DFT results

optB88-vdW//rev-vdW-DF2 predicts that W3O8 (Pbam) (remark: not checked against measurements) has a harmonic formation free energy at 200 °C relative to solid W and gaseous O2 at 1 bar of -2.013 eV atom⁻¹, a harmonic formation free energy at 300 °C relative to solid W and gaseous O2 at 1 bar of -1.947 eV atom⁻¹ and a harmonic formation free energy at 400 °C relative to solid W and gaseous O2 at 1 bar of -1.881 eV atom⁻¹. r2SCAN+rVV10//rev-vdW-DF2 gives beta-platinum(II) iodide (P2_1/c, no. 14) (remark: not checked against measurements) a harmonic formation free energy at 200 °C relative to solid Pt and gaseous I2 at 1 bar of -0.166 eV atom⁻¹, a harmonic formation free energy at 300 °C relative to solid Pt and gaseous I2 at 1 bar of -0.113 eV atom⁻¹ and a harmonic formation free energy at 400 °C relative to solid Pt and gaseous I2 at 1 bar of -0.061 eV atom⁻¹. rev-vdW-DF2 gives CrB-type HfAl (remark: not checked against measurements) a Gibbs free energy of formation at 200 °C (harmonic approximation) of -0.378 eV atom⁻¹, a Gibbs free energy of formation at 300 °C (harmonic approximation) of -0.373 eV atom⁻¹ and a Gibbs free energy of formation at 400 °C (harmonic approximation) of -0.369 eV atom⁻¹. RPBE//rev-vdW-DF2 gives titanium tetrachloride (TiCl4) (P2_1/c, no. 14) (remark: not checked against measurements; has imaginary modes) a harmonic formation free energy at 200 °C relative to solid Ti and gaseous Cl2 at 1 bar of -1.301 eV atom⁻¹, a harmonic formation free energy at 300 °C relative to solid Ti and gaseous Cl2 at 1 bar of -1.246 eV atom⁻¹ and a harmonic formation free energy at 400 °C relative to solid Ti and gaseous Cl2 at 1 bar of -1.193 eV atom⁻¹. rev-vdW-DF2 predicts that niobium tetraiodide (NbI4) (Cmc2_1, no. 36) (remark: not checked against measurements) has a harmonic formation free energy at 200 °C relative to solid Nb and gaseous I2 at 1 bar of -0.468 eV atom⁻¹, a harmonic formation free energy at 300 °C relative to solid Nb and gaseous I2 at 1 bar of -0.404 eV atom⁻¹ and a harmonic formation free energy at 400 °C relative to solid Nb and gaseous I2 at 1 bar of -0.342 eV atom⁻¹. RPBE//rev-vdW-DF2 gives TaI5 (Pnma) (remark: not checked against measurements) a harmonic formation free energy at 200 °C relative to solid Ta and gaseous I2 at 1 bar of -0.120 eV atom⁻¹, a harmonic formation free energy at 300 °C relative to solid Ta and gaseous I2 at 1 bar of -0.057 eV atom⁻¹ and a harmonic formation free energy at 400 °C relative to solid Ta and gaseous I2 at 1 bar of 0.005 eV atom⁻¹. rev-vdW-DF2 predicts that TiP (P63/mmc) (remark: not checked against measurements) has a free energy of formation from the elements (solid Ti + black phosphorus) at 200 °C, harmonic approximation of -1.220 eV atom⁻¹, a free energy of formation from the elements (solid Ti + black phosphorus) at 300 °C, harmonic approximation of -1.214 eV atom⁻¹ and a free energy of formation from the elements (solid Ti + black phosphorus) at 400 °C, harmonic approximation of -1.207 eV atom⁻¹. RPBE//rev-vdW-DF2 gives Ir2Al9 (P2_1/c, no. 14) (remark: not checked against measurements) a Gibbs free energy of formation at 200 °C (harmonic approximation) of -0.498 eV atom⁻¹, a Gibbs free energy of formation at 300 °C (harmonic approximation) of -0.495 eV atom⁻¹ and a Gibbs free energy of formation at 400 °C (harmonic approximation) of -0.492 eV atom⁻¹. RPBE//rev-vdW-DF2 predicts that TiZn16 (Cmcm, no. 63) (remark: not checked against measurements) has a Gibbs free energy of formation at 200 °C (harmonic approximation) of -0.042 eV atom⁻¹, a Gibbs free energy of formation at 300 °C (harmonic approximation) of -0.040 eV atom⁻¹ and a Gibbs free energy of formation at 400 °C (harmonic approximation) of -0.038 eV atom⁻¹. optB88-vdW//rev-vdW-DF2 gives β-triniobium octabromide (remark: not checked against measurements; open d shells are described poorly without a U) a harmonic formation free energy at 200 °C relative to solid Nb and gaseous Br2 at 1 bar of -0.938 eV atom⁻¹, a harmonic formation free energy at 300 °C relative to solid Nb and gaseous Br2 at 1 bar of -0.875 eV atom⁻¹ and a harmonic formation free energy at 400 °C relative to solid Nb and gaseous Br2 at 1 bar of -0.813 eV atom⁻¹. rev-vdW-DF2 predicts that hexagonal dinickel phosphide (remark: not checked against measurements) has a free energy of formation from the elements (solid Ni + black phosphorus) at 200 °C, harmonic approximation of -0.493 eV atom⁻¹, a free energy of formation from the elements (solid Ni + black phosphorus) at 300 °C, harmonic approximation of -0.496 eV atom⁻¹ and a free energy of formation from the elements (solid Ni + black phosphorus) at 400 °C, harmonic approximation of -0.499 eV atom⁻¹. rev-vdW-DF2 gives BiI3-type vanadium triiodide (remark: not checked against measurements; open d shells are described poorly without a U) a harmonic formation free energy at 200 °C relative to solid V and gaseous I2 at 1 bar of -0.484 eV atom⁻¹, a harmonic formation free energy at 300 °C relative to solid V and gaseous I2 at 1 bar of -0.425 eV atom⁻¹ and a harmonic formation free energy at 400 °C relative to solid V and gaseous I2 at 1 bar of -0.367 eV atom⁻¹. optB88-vdW//rev-vdW-DF2 gives V2P (Pnma) (remark: not checked against measurements) a free energy of formation from the elements (solid V + black phosphorus) at 200 °C, harmonic approximation of -0.722 eV atom⁻¹, a free energy of formation from the elements (solid V + black phosphorus) at 300 °C, harmonic approximation of -0.715 eV atom⁻¹ and a free energy of formation from the elements (solid V + black phosphorus) at 400 °C, harmonic approximation of -0.708 eV atom⁻¹. r2SCAN+rVV10//rev-vdW-DF2 predicts that niobium pentabromide (NbBr5) (Pnma, no. 62) (remark: not checked against measurements) has a harmonic formation free energy at 200 °C relative to solid Nb and gaseous Br2 at 1 bar of -0.943 eV atom⁻¹, a harmonic formation free energy at 300 °C relative to solid Nb and gaseous Br2 at 1 bar of -0.881 eV atom⁻¹ and a harmonic formation free energy at 400 °C relative to solid Nb and gaseous Br2 at 1 bar of -0.819 eV atom⁻¹. RPBE//rev-vdW-DF2 gives IrO2 (P42/mnm) (remark: not checked against measurements) a harmonic formation free energy at 200 °C relative to solid Ir and gaseous O2 at 1 bar of -0.268 eV atom⁻¹, a harmonic formation free energy at 300 °C relative to solid Ir and gaseous O2 at 1 bar of -0.203 eV atom⁻¹ and a harmonic formation free energy at 400 °C relative to solid Ir and gaseous O2 at 1 bar of -0.138 eV atom⁻¹. optB88-vdW//rev-vdW-DF2 gives Nb3Cl7 (Cmce, no. 64) (remark: not checked against measurements) a harmonic formation free energy at 200 °C relative to solid Nb and gaseous Cl2 at 1 bar of -1.214 eV atom⁻¹, a harmonic formation free energy at 300 °C relative to solid Nb and gaseous Cl2 at 1 bar of -1.155 eV atom⁻¹ and a harmonic formation free energy at 400 °C relative to solid Nb and gaseous Cl2 at 1 bar of -1.096 eV atom⁻¹. optB88-vdW//rev-vdW-DF2 gives alpha-V2O5 (Pmmn) (remark: not checked against measurements; has imaginary modes) a harmonic formation free energy at 200 °C relative to solid V and gaseous O2 at 1 bar of -2.155 eV atom⁻¹, a harmonic formation free energy at 300 °C relative to solid V and gaseous O2 at 1 bar of -2.091 eV atom⁻¹ and a harmonic formation free energy at 400 °C relative to solid V and gaseous O2 at 1 bar of -2.028 eV atom⁻¹. RPBE//rev-vdW-DF2 gives gamma-copper(I) chloride (remark: not checked against measurements; has imaginary modes) a harmonic formation free energy at 200 °C relative to solid Cu and gaseous Cl2 at 1 bar of -0.193 eV atom⁻¹, a harmonic formation free energy at 300 °C relative to solid Cu and gaseous Cl2 at 1 bar of -0.166 eV atom⁻¹ and a harmonic formation free energy at 400 °C relative to solid Cu and gaseous Cl2 at 1 bar of -0.140 eV atom⁻¹. optB88-vdW//rev-vdW-DF2 predicts that monoclinic Mo4O11 (remark: not checked against measurements; has imaginary modes; its phonons are doubtful) has a harmonic formation free energy at 200 °C relative to solid Mo and gaseous O2 at 1 bar of -1.854 eV atom⁻¹, a harmonic formation free energy at 300 °C relative to solid Mo and gaseous O2 at 1 bar of -1.790 eV atom⁻¹ and a harmonic formation free energy at 400 °C relative to solid Mo and gaseous O2 at 1 bar of -1.726 eV atom⁻¹. r2SCAN+rVV10//rev-vdW-DF2 gives Ni5P2 (P6_3cm, no. 185) (remark: not checked against measurements; has imaginary modes) a free energy of formation from the elements (solid Ni + black phosphorus) at 200 °C, harmonic approximation of -0.482 eV atom⁻¹, a free energy of formation from the elements (solid Ni + black phosphorus) at 300 °C, harmonic approximation of -0.485 eV atom⁻¹ and a free energy of formation from the elements (solid Ni + black phosphorus) at 400 °C, harmonic approximation of -0.488 eV atom⁻¹. RPBE//rev-vdW-DF2 gives pyrite-type silicon diphosphide (Pa-3, no. 205) (remark: not checked against measurements) a free energy of formation from the elements (solid Si + black phosphorus) at 200 °C, harmonic approximation of -0.104 eV atom⁻¹, a free energy of formation from the elements (solid Si + black phosphorus) at 300 °C, harmonic approximation of -0.101 eV atom⁻¹ and a free energy of formation from the elements (solid Si + black phosphorus) at 400 °C, harmonic approximation of -0.099 eV atom⁻¹. r2SCAN+rVV10//rev-vdW-DF2 predicts that rock-salt TaC (Fm-3m) (remark: not checked against measurements) has a Gibbs free energy of formation at 200 °C (harmonic approximation) of -0.732 eV atom⁻¹, a Gibbs free energy of formation at 300 °C (harmonic approximation) of -0.731 eV atom⁻¹ and a Gibbs free energy of formation at 400 °C (harmonic approximation) of -0.730 eV atom⁻¹. rev-vdW-DF2 gives A15 Mo3Al (Pm-3n) (remark: not checked against measurements) a Gibbs free energy of formation at 200 °C (harmonic approximation) of -0.214 eV atom⁻¹, a Gibbs free energy of formation at 300 °C (harmonic approximation) of -0.210 eV atom⁻¹ and a Gibbs free energy of formation at 400 °C (harmonic approximation) of -0.207 eV atom⁻¹. optB88-vdW//rev-vdW-DF2 predicts that orthorhombic dicobalt phosphide (remark: not checked against measurements; a lower electronic state may exist) has a free energy of formation from the elements (solid Co + black phosphorus) at 200 °C, harmonic approximation of -0.456 eV atom⁻¹, a free energy of formation from the elements (solid Co + black phosphorus) at 300 °C, harmonic approximation of -0.455 eV atom⁻¹ and a free energy of formation from the elements (solid Co + black phosphorus) at 400 °C, harmonic approximation of -0.453 eV atom⁻¹.